Q: What does HSE06 give for Mg₇Sc₇P₂Se₁₂ (space group P1) (middle one of the dopant pairs)?
A: The mean density of states in a window of roughly ±0.4 eV centred on E_F is 0.409 states/eV per atom.

Q: What does LDA give for the point defect In_Sn (next to 2 Ge and 2 Sn) in ordered Sn₀.₃₇₅Si₀.₁₂₅Ge₀.₅ (space group Pmm2) (1 of 12 replaced)?
A: The mean density of states in a window of roughly ±0.4 eV centred on E_F is 0.125 states/eV per atom.

Q: What does HSE06 give for Sc8C3N (space group R-3m)?
A: The mean density of states in a window of roughly ±0.4 eV centred on E_F is 0.335 states/eV per atom.

Q: What does revTPSS give for Hf₂MoPt (space group Fm3̄m)?
A: The mean density of states in a window of roughly ±0.4 eV centred on E_F is 0.413 states/eV per atom.

Task: estimate the r2SCAN+D3(BJ) result for the point defect F_S in 1T-vanadium disulfide (dopant: F, 25%).
Answer: mean density of states in a window of roughly ±0.4 eV centred on E_F 0.536 states/eV per atom, spin polarisation in the vicinity of the Fermi level 86.20 %, total magnetization of the cell 2.998 μ_B and largest atomic spin magnetic moment 1.870 μ_B

Q: What does r2SCAN+rVV10+SOC give for Co₂ZrSi₂ (space group I4/mmm)?
A: The mean density of states in a window of roughly ±0.4 eV centred on E_F is 0.485 states/eV per atom.

Q: What does PBEsol give for the point defect V_Sc⁰ in MgSc₂In (space group Pmmm) (calculated in a cell of 32 atoms)?
A: The mean density of states in a window of roughly ±0.4 eV centred on E_F is 0.980 states/eV per atom.

Q: What does LAK give for the point defect Nb_Mo in ordered W₀.₈₇₅Mo₀.₁₂₅ (space group R3̄m) (1 of 4 replaced)?
A: The mean density of states in a window of roughly ±0.4 eV centred on E_F is 0.396 states/eV per atom.

Q: What does r2SCAN give for the point defect V_Hf⁰ in HfZrCS (space group P3̄m1) (calculated in a cell of 32 atoms)?
A: The mean density of states in a window of roughly ±0.4 eV centred on E_F is 0.248 states/eV per atom.

Q: What does r2SCAN+rVV10 give for a neutral Pd-on-V antisite (next to 4 Pd and 4 V) in V2Pd (space group P4/nmm) (24-atom cell)?
A: The mean density of states in a window of roughly ±0.4 eV centred on E_F is 0.919 states/eV per atom.

Task: estimate the PBEsol result for Pt9In2Bi (space group P4/mmm).
Answer: mean density of states in a window of roughly ±0.4 eV centred on E_F 0.491 states/eV per atom

Task: estimate the rVV10 result for the point defect Y_Am in AmSb (americium antimonide) (space group R3̄m) (1 of 14 replaced).
Answer: mean density of states in a window of roughly ±0.4 eV centred on E_F 2.046 states/eV per atom, spin polarisation in the vicinity of the Fermi level 6.75 %, total magnetization of the cell 6.309 μ_B and largest atomic spin magnetic moment 6.228 μ_B

Task: estimate the r2SCAN+SOC result for the point defect Cd_Pd (12-fold site) in LaPd₈Cu₄ (space group C2/m) (1 of 16 replaced).
Answer: mean density of states in a window of roughly ±0.4 eV centred on E_F 0.450 states/eV per atom

Q: What does r2SCAN+rVV10 give for the point defect In_Ga in Fe₅Ga (space group C2/m) (1 of 4 replaced)?
A: The mean density of states in a window of roughly ±0.4 eV centred on E_F is 0.555 states/eV per atom, the spin polarisation in the vicinity of the Fermi level is -41.89 %, the total magnetization of the cell is 53.04 μ_B and the largest atomic spin magnetic moment is 2.861 μ_B.

Task: estimate the BEEF-vdW result for Al substituting for Zn (4-fold site) in Sr2Au4Zn3Ga (space group C222) (1 in 9).
Answer: mean density of states in a window of roughly ±0.4 eV centred on E_F 0.432 states/eV per atom

Task: estimate the HSE06 result for WRh₈ (space group I4/mmm).
Answer: mean density of states in a window of roughly ±0.4 eV centred on E_F 0.637 states/eV per atom

Task: estimate the vdW-DF2 result for the point defect Al_Y⁰ in CsCl-type YAl (calculated in a cell of 32 atoms).
Answer: mean density of states in a window of roughly ±0.4 eV centred on E_F 0.526 states/eV per atom

Q: What does PBEsol give for BaCaAg2Zn2 (space group C2/m)?
A: The mean density of states in a window of roughly ±0.4 eV centred on E_F is 0.611 states/eV per atom.

Task: estimate the PBEsol result for the point defect Hf_Ti in MgTi₂Nb (space group P4/mmm) (1 of 16 replaced).
Answer: mean density of states in a window of roughly ±0.4 eV centred on E_F 1.255 states/eV per atom

Task: estimate the optB86b-vdW result for a neutral Y interstitial in Y8InSn5 (space group I-4) (28-atom cell) (remark: doubtful: the average over energy may be far from the value at the Fermi level itself, and can even change the other way).
Answer: mean density of states in a window of roughly ±0.4 eV centred on E_F 0.659 states/eV per atom

Q: What does PBEsol give for a neutral V-on-Au antisite in Ag2AuVS4 (space group I-42m) (32-atom cell)?
A: The mean density of states in a window of roughly ±0.4 eV centred on E_F is 0.348 states/eV per atom, the spin polarisation in the vicinity of the Fermi level is 59.51 %, the total magnetization of the cell is 3.865 μ_B and the largest atomic spin magnetic moment is 1.790 μ_B.

Task: estimate the r2SCAN result for the point defect Si_C in Hf₄ZrC₄ (space group I4/m) (1 of 16 replaced).
Answer: mean density of states in a window of roughly ±0.4 eV centred on E_F 0.271 states/eV per atom

Q: What does r2SCAN-L give for the point defect Cd_Mg in MgRh₆SiAs₃ (space group P6̄m2) (dopant: Cd, 25%)?
A: The mean density of states in a window of roughly ±0.4 eV centred on E_F is 0.468 states/eV per atom.

Task: estimate the PBEsol result for the point defect Hg_Ga in Y₅Ir₂Ga (space group Fmmm) (1 of 4 replaced).
Answer: mean density of states in a window of roughly ±0.4 eV centred on E_F 0.915 states/eV per atom

Q: What does AM05 give for Mn substituting for Ni in Ca2Rh3Ni (space group R-3m) (1 in 4)?
A: The mean density of states in a window of roughly ±0.4 eV centred on E_F is 0.943 states/eV per atom, the spin polarisation in the vicinity of the Fermi level is 0.50 %, the total magnetization of the cell is 2.986 μ_B and the largest atomic spin magnetic moment is 3.057 μ_B.

Q: What does PBEsol give for the point defect Sc_Hf (6-fold site) in Hf₅IrGa₂ (space group Fmmm) (1 of 20 replaced)?
A: The mean density of states in a window of roughly ±0.4 eV centred on E_F is 1.002 states/eV per atom.

Task: estimate the r2SCAN result for YCu₄Ga₈ (space group C2/m).
Answer: mean density of states in a window of roughly ±0.4 eV centred on E_F 0.266 states/eV per atom

Q: What does r2SCAN give for the point defect Pb_Al (next to 6 Al, 3 Co, 4 Ir and 1 Pt) in Ir₂Co₂PtAl₅ (space group P1̄) (1 of 15 replaced)?
A: The mean density of states in a window of roughly ±0.4 eV centred on E_F is 0.324 states/eV per atom.

Q: What does r2SCAN give for the point defect Sn_Ga in NbRhCoGa (space group F4̄3m) (1 of 8 replaced)?
A: The mean density of states in a window of roughly ±0.4 eV centred on E_F is 0.240 states/eV per atom, the spin polarisation in the vicinity of the Fermi level is 31.60 %, the total magnetization of the cell is 16.98 μ_B and the largest atomic spin magnetic moment is 1.700 μ_B.

Task: estimate the AM05 result for Sc₃ZnGa₂ (space group P4/mmm).
Answer: mean density of states in a window of roughly ±0.4 eV centred on E_F 0.591 states/eV per atom

Task: estimate the rSCAN result for FeCo₃N₄ (space group P4̄3m).
Answer: mean density of states in a window of roughly ±0.4 eV centred on E_F 0.661 states/eV per atom

Q: What does PBEsol give for WPt₅ (space group R32)?
A: The mean density of states in a window of roughly ±0.4 eV centred on E_F is 0.861 states/eV per atom.